Calculated properties

[r2SCAN] KCu2NbS4 in Ama2, (010) surface: surface formation energy = 0.13 J m⁻²
[r2SCAN] Ca2BiO2(AsO4) in Cmc21, (130) surface: surface formation energy = 0.62 J m⁻²
[r2SCAN] Mn6AlSi (31-2) in C2/m, no. 12: surface formation energy = 1.67 J m⁻²
[r2SCAN+rVV10] CsBaI3 (011) in Cmcm, no. 63: surface formation energy = 0.23 J m⁻²
[r2SCAN] CsNbN2 (100) in Fd-3m, no. 227: surface formation energy = 1.39 J m⁻²
[r2SCAN] Ba2CuIrO6 (213) in I4/m, no. 87 (remark: may be polar): surface formation energy = 0.89 J m⁻²
[r2SCAN+rVV10] N2SeS2O2 (111) in C2/c, no. 15: surface formation energy = 0.15 J m⁻²
[r2SCAN] LaFe2AsN (111) in Cmcm, no. 63: surface formation energy = 1.24 J m⁻²
[r2SCAN] K2GeAs2 (100) in Ibam, no. 72: surface formation energy = 0.29 J m⁻²
[r2SCAN] FeGaO4 in P21/c, (011) surface: surface formation energy = 0.91 J m⁻²
[r2SCAN] RhCu2 (01-11) in P-3m1, no. 164: surface formation energy = 1.74 J m⁻²
[r2SCAN] Li15AgTa16O48 (01-1) in P-1, no. 2 (remark: perhaps lowered by a distortion): surface formation energy = 0.93 J m⁻²
[r2SCAN] Li4SrCu2 (001) in Cmmm, no. 65: surface formation energy = 0.64 J m⁻²
[r2SCAN] YCuIn (11-21) in P-62m, no. 189: surface formation energy = 1.19 J m⁻²
[r2SCAN] Pd2Cu3 (111) in P4/mmm, no. 123: surface formation energy = 1.72 J m⁻²
[r2SCAN] MgCu8 (211) in I4/mmm, no. 139: surface formation energy = 1.58 J m⁻²
[r2SCAN] Ti4ZnC3 in P63/mmc, (10-10) surface: surface formation energy = 1.98 J m⁻²
[LDA] Pt2Ge5 (30-1) in C2/c, no. 15: surface formation energy = 0.96 J m⁻²
[r2SCAN] VFeSi (140) in P-62m, no. 189: surface formation energy = 2.36 J m⁻²
[r2SCAN] Al3BC3 (20-21) in P63/mmc, no. 194 (remark: may be polar): surface formation energy = 1.96 J m⁻²
[r2SCAN] brookite TiO2 (121) in Pbca, no. 61: surface formation energy = 0.98 J m⁻² [measured: TiO2 (brookite, Pbca): mean surface energy = 1 J/m² (calorimetry)]
[r2SCAN+rVV10] RuGa15Ge4Sb8Te4 (001) in Cm, no. 8: surface formation energy = 0.75 J m⁻²
[r2SCAN] CrTa11N12 (10-1) in C2, no. 5: surface formation energy = 2.91 J m⁻²
[r2SCAN] InWO4 (100) in P2/c, no. 13: surface formation energy = 0.61 J m⁻²
[r2SCAN] LiIr4Al3 (001) in I4/mmm, no. 139: surface formation energy = 2.44 J m⁻²
[PBEsol] Ti6Si2B (20-21) in P-62m, no. 189: surface formation energy = 2.52 J m⁻²
[r2SCAN] Zr3SiC in Cmcm, (010) surface: surface formation energy = 1.97 J m⁻²
[r2SCAN] Ba in Im-3m, (100) surface: surface formation energy = 0.34 J m⁻²
[r2SCAN] Zr5Tl2C3 (0001) in R-3m, no. 166: surface formation energy = 1.65 J m⁻²
[r2SCAN] Sc4ZrN4 (001) in I4/m, no. 87: surface formation energy = 1.38 J m⁻²
[r2SCAN+rVV10] Zr3Ge (510) in P42/n, no. 86: surface formation energy = 2.07 J m⁻²
[r2SCAN+rVV10] LiPdSn4 in I4/mcm, (110) surface: surface formation energy = 0.66 J m⁻²